Calculated properties

Q: What does ωB97M-V//ωB97X-D3(BJ) give for the gas-phase dissociative ionization e⁻ + ZnEt(OMe) → Zn(OMe)⁺ + C2H5 + 2 e⁻ (remark: not checked against measurements)?
A: The 0 K thermochemical threshold energy is 11.37 eV.

Q: What does r2SCAN give for oxygen interstitial in melt-quenched amorphous InGaZnO4 (3 K/ps) (at a site where it rests at charge 0 as a peroxide ion, with O bonded to Ga at 1.98 Å, In at 2.39 Å, In at 2.48 Å, and O bonded to Zn at 2.09 Å, Zn at 2.12 Å, Ga at 2.13 Å, Fermi level at the conduction band minimum, against ½O2) (remark: a learned potential made the glass; not checked against measurements, and a related check on crystals missed; one site in one model; includes a lasting rearrangement of the glass)?
A: The defect formation energy E^f[X^q] for q = -2 is -0.53 eV.

Q: What does r2SCAN give for PtYSi (space group Pnma) (r2SCAN structure, axes b < a < c)?
A: The a-axis ρ₀λ figure of merit in the constant-mean-free-path approximation is 23.4 ×10⁻¹⁶ Ω m², the (ρ₀λ)_b, constant mean free path is 10.8 ×10⁻¹⁶ Ω m², the ρ₀λ product along c (constant mean free path approximation) is 21.9 ×10⁻¹⁶ Ω m² and the resistivity times electron mean free path (same λ for all states, from the directional mean of the conductivity) is 16.6 ×10⁻¹⁶ Ω m².

Q: What does DD-RSH-CAM give for Ga replacing Zr (Ga_Zr) in polar orthorhombic ZrO2 (remark: this charge state isn't settled)?
A: The d_min(Ga–O), q = +1 is 1.86 Å, the magnitude of the Ga displacement from its lattice site for defect charge +1 is 0.42 Å, the d_min(Ga–O), q = -1 is 1.95 Å, the magnitude of the Ga displacement from its lattice site for defect charge -1 is 0.19 Å, the d_min(Ga–O), q = -3 is 2.14 Å and the magnitude of the Ga displacement from its lattice site for defect charge -3 is 0.17 Å.

Q: What does HSE06-D3(BJ)//r2SCAN+rVV10 give for the reaction SiH4(g) → SiH3* + H* (dissociative adsorption) at the two atoms of one dimer (bare Ge and bare Ge) on clean Ge(001)-2x1 with its in-plane lattice constant changed by −3.0% (2.41 nm² cell) (remark: r2SCAN+rVV10 missed its lab check on barriers)?
A: The activation energy from the adsorbed state is 0.69 eV, the apparent barrier referenced to separated reactants is 0.26 eV, the activation energy for the back reaction is 1.85 eV and the effective energy barrier (largest climb from any state to any later state on the path) is 0.69 eV.

Task: estimate the HSE06 result for F on O's site next to interstitial H in HfO2 (space group Pca21) (in its lowest form at each charge) (remark: the pair may not be bound; not checked against measurements).
Answer: relaxation volume ΔV_rel of the +2 charge state, Fermi energy at the valence band edge 3.2 Å3, Ω_rel for q = +2 with EF at the conduction-band minimum 6.0 Å3, biaxial strain coefficient of the formation energy ((001) plane, tensile strain positive) in charge state +2, Fermi energy at the valence-band maximum -54 meV/% and strain sensitivity of the charged-state formation energy at the VBM, q = +2, uniaxial tensile stress along [100], signed per unit tensile strain -60 meV/%

Q: What does r2SCAN give for germanium-doped ZrO2, monoclinic P21/c polymorph, 6.25% cation-site doping (clamped to the polar phase's (001) plane at +1% biaxial strain, in its own lowest orientation, one quasi-random Zr30Ge2O64 cell) (remark: not checked against measurements)?
A: The pseudocubic short-axis length is 5.104 Å, the intermediate axis length of the pseudocubic unit cell is 5.163 Å and the longest edge of the pseudocubic cell is 5.372 Å.

Q: What does rev-vdW-DF2 give for CH2 adsorbed on Al-terminated θ-CuAl2(001) precovered with 8.2 CH3 per nm² (1.46 nm² cell) (remark: the surface itself rearranges; the layer rearranges into a higher form than its reference, and a lower one may exist)?
A: The Bader net charge Q_ads is -1.40 e, the work function shift upon adsorption is 0.06 eV and the harmonic ν_max of the adsorbate is 3082 1/cm.

Task: estimate the HSE06 on r2SCAN geometries result for a Ga atom (bonded to 4 O at 1.85 to 1.89 Å) in a-InGaZnO (In:Ga:Zn = 2:2:1) (defect-free, quenched sample 2) (remark: such values missed their lab check; a learned potential made the glass).
Answer: ⁷¹Ga quadrupole coupling constant (C_Q) -16.6 MHz

Q: What does harmonic transition-state theory on optB88-vdW//rev-vdW-DF2 give for the reaction Ru(Me-amd)2(CO)2* → Ru(Me-amd)(CO)2* + Me-amd* on Ru(0001) precovered with 5.0 H per nm² (1.59 nm² cell, Me-amd: N,N'-dimethylacetamidinate) (remark: the same calculation in rev-vdW-DF2 missed its lab check on clean surfaces' barriers; the search may have missed a lower arrangement of the layer; DFT didn't follow the whole path; may be too fast, as any rise to the separated fragments isn't counted)?
A: The lg(k_fwd/s⁻¹) at 200 °C is 11.8, the lg(k_fwd/s⁻¹) at 300 °C is 12.1, the lg(k_fwd/s⁻¹) at 400 °C is 12.4 and the common logarithm of the reaction probability per surface collision from the gas phase at 300 °C, layer blocking not included is 0.0.

Q: What does ωB97X-D3(BJ) give for the gas-phase protolysis Ru(dmpd)2 + HCl → Ru(dmpd)Cl + Hdmpd (Hdmpd: 2,4-dimethyl-1,3-pentadiene, dmpd: 2,4-dimethylpentadienyl)?
A: The reacting Ru-C bond length in reactant 1 is 2.15 Å, the Mayer bond order (MBO) of the reactive Ru–C bond in the first reactant is 2.79, the Hirshfeld atomic charge on ruthenium in reactant 1 is 0.38 e, the reacting H-Cl bond distance in reactant 2 is 1.28 Å and the second-reactant Mayer bond order for the H–Cl bond that undergoes reaction is 0.99.

Q: What does ωB97M-V//ωB97X-D3(BJ) give for the gas-phase dissociation Hf(tBu)Cl3 → Hf(tBu)Cl2 + Cl (remark: not checked against measurements)?
A: The bond dissociation energy D_0 is 5.43 eV.

Q: What does CCSD(T)//ωB97X-D3(BJ) give for the gas-phase ion-pair dissociation e⁻ + LaO(OH) → La(OH)⁺ + O⁻ + e⁻ (remark: not checked against measurements)?
A: The 0 K thermochemical threshold energy is 11.28 eV.

Task: estimate the r2SCAN+rVV10 result for SiH3(NMe2) adsorbed on α-cristobalite SiO2(101) with 4.9 Si-CH3 per nm² (coverage 0.61 per nm², intact).
Answer: min. nonbonded d(N···H), N in adsorbate, H in surface 2.34 Å and largest change in Si–H bond distance upon adsorption -0.012 Å

Task: estimate the LC-ωPBE-D3(BJ)/SMD//B3LYP-D4 with no outer waters and a literature proton hydration energy result for [Si(C6H6O7)(OH)2(H2O)] = [Si(C6H6O7)(OH)3]⁻ + H⁺ in aqueous solution (ligand, in any protonation state: citrate) (remark: the same calculation in ωB97M-V/SMD missed its lab check; the method's mean absolute error on like measurements is 4.1 log units).
Answer: acid dissociation exponent at 25 °C 0.6

Q: What does r2SCAN+rVV10 give for a rutile TiO2/GeO2 (001) superlattice (1 and 1 cation planes in turn, stress-free) (remark: not checked against measurements)?
A: The relative energy vs. 0.5 rutile TiO2 + 0.5 rutile GeO2 is 23.0 meV per formula unit.

Q: What does BEEF-vdW on rev-vdW-DF2 geometries give for an ordered monolayer of the carboxylic acid C13H10O2 (R-COOH → RCOO* + H*, R = biphenyl-4-yl, H* on a surface anion) on alpha-phase Al2O3 with a clean exposed (0001) plane (5.11 molecules per nm², 2 per cell) (remark: this kind of calculation missed its lab check; such changes were mostly too negative)?
A: The ΔΦ (vacuum level shift, no band bending) is -0.92 eV.

Q: What does PBEsol ΔSCF on r2SCAN geometries give for a defect pair of B replacing Mg and an interstitial H atom (B_Mg–H_i) in rocksalt MgO (charge 0, atom: O with 5 Mg at 1.95 to 2.07 Å, 2.1 Å from the defect) (remark: such values missed their lab check)?
A: The binding-energy shift of the O 1s photoemission peak from its position in the defect-free material is -0.88 eV.

Q: What does HSE06 + Boltzmann transport with a constant mean free path give for ZrAs2 (space group Pnma) (r2SCAN structure, axes b < a < c) (remark: the same calculation in r2SCAN missed its lab check; the mean Hall coefficient's sign depends on the scattering that is assumed; so anisotropic that a polycrystal's value can lie far from the mean)?
A: The weak-field ordinary Hall coefficient at 295 K with the magnetic field along the a axis is 62.2 ×10⁻¹⁰ m³/C, the ordinary RH at 295 K (H ∥ b, low-field limit, negative if electron-like) is -67.6 ×10⁻¹⁰ m³/C, the ordinary Hall coefficient R0 in the low-field limit (T = 295 K, H ∥ c, negative for electrons) is 3.13 ×10⁻¹⁰ m³/C and the direction-averaged ordinary low-field Hall coefficient RH at 295 K (negative for electrons) is -0.747 ×10⁻¹⁰ m³/C.

Task: estimate the r2SCAN ΔSCF result for a Ga atom (with a share of the trapped electrons; neighbours O at 1.87, 1.87 and 1.92 Å; nearest metal Zn at 2.33 Å; 3.32 Å from the defect) at interstitial H (charge -1; as a hydroxyl; nearest metals In at 2.6 Å, In at 2.6 Å, In at 3.2 Å, Ga at 3.3 Å and Zn at 3.7 Å) in a-InGaZnO (In:Ga:Zn = 3:1:1) (remark: not checked against measurements; a learned potential made the glass; metals trap two of the electrons, and in HSE06 such forms are almost never as stable as charge +1; without the cell's charged background, about 0.2 eV higher per unit of positive charge).
Answer: Ga 2p core-level binding energy shift relative to the Ga average in the defect-free film -0.77 eV

Q: What does HSE06 on r2SCAN+rVV10 geometries give for Hf_Zr at the 180° domain wall on (010) in polar orthorhombic Hf0.5Zr0.5O2 (space group Pca2_1) (with the tetragonal pattern reversed and the polar layers in register, which is locally Pbca, cations ordered in planes that alternate along c, charge 0, defect at (0.5, 0, 0.5) of the non-polar parent's cell, one defect per 53 Å² of wall, wall moving with oxygen crossing the cation plane) (remark: not checked against measurements)?
A: The ΔE‡ of the domain-wall step through the defect, easier direction is 0.892 eV, the ΔE‡ of the domain-wall step through the defect, harder direction is 0.896 eV, the overall energy barrier for the domain wall to pass the defect, easier direction is 0.893 eV, the highest overall energy barrier for domain-wall motion past the defect in the harder direction is 0.896 eV and the Eb of the pristine domain wall (same wall area) is 0.849 eV.

Task: estimate the LDA result for anatase TiO2 with 1 Sr for Ti and 2 interstitial H in 16 formula units (lowest arrangement found, stress-free, space group C2, the ideal anatase cell's axes a ≤ b) (remark: the same calculation in r2SCAN+rVV10 missed its lab check).
Answer: soft-mode frequency along the a axis 260 1/cm, wavenumber of the soft transverse optical phonon polarised along b 260 1/cm, soft phonon frequency for polarization along c 331 1/cm, fractional soft-mode contribution to ε_ion along a 0.22, b-axis soft-mode contribution normalized to the b-axis ionic dielectric constant 0.22 and Δε_soft/ε_ion along c 0.10

Task: estimate the r2SCAN+rVV10 result for the reaction OH* + MeSO3H → O3SMe* + H2O (surface group's replacement) on hydroxylated bixbyite In2O3(111), with 3.4 bridging OH per nm² (1.78 nm² cell) (remark: the product isn't quite the equation's).
Answer: zero-point energy correction to the reaction energy from the separated reactants to the separated products -0.06 eV

Q: What does transition-state theory on r2SCAN+rVV10 give for the reaction Si-CH3 + NH3 → Si-NH2 + CH4 of one molecule with one Si-CH3 bond in porous organosilicate glass (SiCOH) with two methyl groups to three Si (modelled as Si27C18O45H54) (at one 1.83 Å bond picked as typical, with the attacked Si bonded to 3 O and 1 C, and the leaving C to 3 H and 1 Si at angles of 110°, 110° and 112° to the bond) (remark: not checked against measurements; the glass is a bond-switching model; no tunnelling or back reaction)?
A: The log10 prefactor (s⁻¹, incl. ZPE term, 25 °C) is 13.3, the log10(k/s⁻¹) at 400 °C, with the molecule already next to the bond is -5.5, the reaction rate per bond at 400 °C in equilibrium with a gas reservoir at 1 bar (log10 of the value in s⁻¹) is -8.9, the log10 prefactor (s⁻¹, incl. ZPE term, 400 °C) is 12.0, the log10(k/s⁻¹) at 900 °C, with the molecule already next to the bond is 1.6 and the reaction rate per bond at 900 °C in equilibrium with a gas reservoir at 1 bar (log10 of the value in s⁻¹) is -2.4.

Task: estimate the r2SCAN result for an In atom (neighbours O at 2.07, 2.09, 2.14, 2.18 and 2.28 Å; nearest metal Ga at 2.88 Å; 2.44 Å from the defect) at interstitial H (charge +1; as a hydroxyl; nearest metals Zn at 2.4 Å, Ga at 2.4 Å, In at 2.4 Å, Ga at 2.8 Å and In at 2.8 Å) in a-InGaZnO (In:Ga:Zn = 1:2:1) (remark: not checked against measurements; a learned potential made the glass; without the cell's charged background, about 0.2 eV higher per unit of positive charge; with the core hole its sign may differ).
Answer: In 1s binding energy shift in the initial-state approximation, relative to the In mean in the pristine film 0.40 eV and initial-state chemical shift of the In 1s XPS binding energy from the same atom's defect-free value 0.35 eV

Task: estimate the harmonic transition-state theory on RPBE//rev-vdW-DF2 result for the surface reaction Al(CH3)2ClF* + RuF4* ⟶ Ru(CH3)F4* + Al(CH3)ClF* on the Al-terminated RuAl(100) slab (remark: the barrier may be too low, as DFT didn't follow the whole path).
Answer: log10 k_fwd (s⁻¹ per site, unit coverages) at 200 °C -3.8, log10 k_fwd (s⁻¹ per site, unit coverages) at 300 °C -1.3, log10 k_fwd (s⁻¹ per site, unit coverages) at 400 °C 0.6 and log10 of the reverse rate constant in s⁻¹ at 300 °C, per site at unit coverages 2.6

Q: What does CCSD(T)//ωB97M-V give for the gas-phase reaction BH3 → BH + H2 (remark: not checked against measurements)?
A: The enthalpy of activation, ΔH‡, at T = 298 K for one step is 343.8 kJ/mol.

Q: What does PBE0-D3(BJ)//ωB97X-D3(BJ) give for the gas-phase dissociative electron attachment e⁻ + Mo(NtBu)H2 → Mo(NtBu)H + H⁻ (remark: not checked against measurements)?
A: The 0 K thermochemical threshold energy is 2.10 eV.

Task: estimate the RPBE//rev-vdW-DF2 result for NH on Rh(211) (1.07 nm² cell).
Answer: E_form per adsorbate (mean, 0.9 nm⁻², reference states NH3(g), H2(g)) 0.25 eV, E_form per adsorbate (mean, 3.7 nm⁻², reference states NH3(g), H2(g)) 0.35 eV, E_form per adsorbate (mean, 5.6 nm⁻², reference states NH3(g), H2(g)) 0.45 eV, E_form per adsorbate (mean, 7.5 nm⁻², reference states NH3(g), H2(g)) 0.61 eV, E_form per adsorbate (mean, 9.4 nm⁻², reference states NH3(g), H2(g)) 0.72 eV and E_form per adsorbate (mean, 11.2 nm⁻², reference states NH3(g), H2(g)) 0.88 eV

Q: What does r2SCAN-D4//ωB97X-D3(BJ) give for the gas-phase dissociative electron attachment e⁻ + Si(CF3)3 → Si(CF3)2 + CF3⁻ (remark: not checked against measurements)?
A: The 0 K thermochemical threshold energy is 0.95 eV.

Q: What does HSE06 + Boltzmann transport with a constant mean free path give for In4Sr (space group C2/m) (r2SCAN structure, axes b < c < a) (remark: not checked against measurements)?
A: The Δρ⊥/ρ0 (orbital, averaged over three axes, Bλ = 100 T·nm) is 4.5 %, the Δρ⊥/ρ0 (orbital, averaged over three axes, Bλ = 1000 T·nm) is 97 %, the ordinary (orbital) longitudinal magnetoresistance averaged over three axes at a field–mean-free-path product of 100 T nm is 2.2 % and the ordinary (orbital) longitudinal magnetoresistance averaged over three axes at a field–mean-free-path product of 1000 T nm is 37 %.

Task: estimate the transition-state theory on RPBE//r2SCAN+rVV10 result for the reaction SiH4(g) → SiH3* + H* (dissociative adsorption) at the two atoms of one dimer (bare Si and bare Si) on otherwise Br-saturated Si(001)(2×1) (2.36 nm² cell) (remark: r2SCAN+rVV10 missed its lab check on barriers).
Answer: log10 of the rate in s⁻¹ per unoccupied site for gas-phase reactant at 1 Torr crossing the barrier at 400 °C -0.2, log10 of the rate in s⁻¹ per unoccupied site for gas-phase reactant at 1 Torr crossing the barrier at 600 °C 0.5, log10 of the rate in s⁻¹ per unoccupied site for gas-phase reactant at 1 Torr crossing the barrier at 800 °C 1.0 and log10 of the rate in s⁻¹ per unoccupied site for gas-phase reactant at 1 Torr crossing the barrier at 1000 °C 1.3